We ran r2SCAN meta-GGA on Ca substituting for Ti in TiCr2 [Fd-3m] (1 in 8) and found that its cell parameter a is 6.882 Å, its ⟨dNN⟩ (dopant site, 16-fold coordination) is 2.933 Å and its lattice volume change on a per-atom basis is 2.602 %. We ran r2SCAN meta-GGA on a Pt3Ni4(010) slab [No. 71] (8.9 Å thick) and found that its workfunction is 5.08 eV. We ran PET-OMat-S (machine-learned potential) on K2PdH3Cl [Amm2] and found that its mean atomic volume is 20.2 Å³ per atom. We ran PET-MAD-S 1.6 (machine-learned potential) on an Y6ZnSe5(010) slab [No. 12] (18.2 Å thick) and found that its surface energy per unit area is 0.92 J m-2. We ran HSE06 hybrid DFT on a Cs2Pb2STe2(010) slab [No. 12] (5.2 Å thick) and found that its surface energy per unit area is 0.11 J m-2. We ran SG4 on La2Pt3GaSi4 [No. 21] and found that its DOS within ~0.4 eV of EF is 0.336 states/eV per atom. When a fcc ruthenium monohydride(110) slab (5.6 Å thick) is calculated with HISS (remark: doubtful: it includes the strain energy of another functional's geometry), the surface energy per unit area is 2.51 J m-2. We ran r2SCAN+rVV10 on a nanosheet of GeBiSbTe4 [No. 6] (2 ML) and found that its cleavage energy Ecl is 0.33 J m-2. We ran GGA-PBEsol on neutral interstitial N (N_i) in IrRh2CoO8 [No. 65] (periodic cell with 24 atoms) and found that its DOS within ~0.4 eV of EF is 0.510 states/eV per atom. When a CoNi2(001) slab [No. 141] (20.7 Å thick) is calculated with r2SCAN meta-GGA, the average distance from each atom to its closest neighbor is 2.427 Å, the z_max − z_min of the slab's atomic positions is 18.88 Å and the shortest interatomic distance is 2.409 Å. We ran r2SCAN+rVV10 on LaCoNiP2 [No. 119] and found that its calculated VBM–CBM gap is 0.00 eV. We ran GGA-PBEsol on a film, in (11-20) orientation, of BaAuGa2 (around 9 Å in thickness, indices relative to the ordered structure's axes, outermost Ga exchanged for Cd) and found that its calculated VBM–CBM gap is 0.00 eV. When a MoPt2Cu(110) slab [No. 123] (3.9 Å thick) is calculated with HSE06 hybrid DFT (remark: doubtful), the DOS within ~0.2 eV of EF is 0.744 states/eV per atom. We ran r2SCAN+D3(BJ) on a nanosheet of DySBr [No. 59] (2 ML) and found that its conduction band minimum below the vacuum level is 6.00 eV. When a SrMg2As2(10-11) slab [No. 164] (16.9 Å thick) is calculated with rSCAN, the calculated min. direct gap is 1.970 eV. We ran HSE03 on a Zn substitutional on Cu (ZnCu) (site 3 of 3) in Sr2LaCu9 [No. 12] (1 of 27 replaced) and found that its DOS within ~0.4 eV of EF is 0.431 states/eV per atom. We ran BEEF-vdW on Ta substituting for Cr in rock-salt CrN [Fm-3m] (1 in 16) (remark: not the ground state; doubtful) and found that its total magnetization of the cell is 36.76 Bohr magnetons. We ran BLYP on a Pb substitutional on Si (PbSi) (site 1 of 2) in two-layer pseudowollastonite (monocalcium silicate) (1 of 6 replaced) and found that its calculated max. energy gap near EF is 2.604 eV and its calculated energy separation between the highest filled and lowest empty states is 2.604 eV. We ran HSE06 hybrid DFT on a Pb3TeO4I2(010) slab [No. 38] (11.4 Å thick) and found that its surface energy per unit area is 0.34 J m-2. When a neutral Se vacancy (4-fold site) in Cs2Li2ThSe4 [C2/m] (27-atom cell, from the pure elements) is calculated with HSE06 hybrid DFT (remark: doubtful: it includes the strain energy of another functional's geometry), the formation energy is 4.88 eV. We ran EAM (force field) on a Ti4Al3(0001) slab [No. 176] (4.5 Å thick) and found that its surface energy per unit area is 1.08 J m-2. We ran SevenNet-0 (machine-learned potential) on a LiCe2O3H(100) slab [No. 71] (5.2 Å thick) and found that its surface energy per unit area is 1.17 J m-2. When La2FeMoCu2Al10 [No. 5] is calculated with GGA-PBEsol, the ΔEf is -0.29 eV per atom. We ran HSE06 hybrid DFT on an Ir substitutional on Rh (IrRh) in MnRhSi [No. 62] (1 of 8 replaced) and found that its DOS within ~0.4 eV of EF is 0.177 states/eV per atom, its spin polarisation near the Fermi level is 2.13 %, its total magnetization of the cell is 32.79 Bohr magnetons and its largest local magnetic moment (spin contribution) is 4.199 Bohr magnetons.